Simulation summary

We ran DFT-HSE06 on Mg2Cd3STe4 in R3m and found that its mean atomic volume is 32 A^3/atom.

When SnPb3Se2Te2 in Fmm2 is calculated with PET-OMat-S (machine-learned potential), the mean atomic volume is 33 A^3/atom.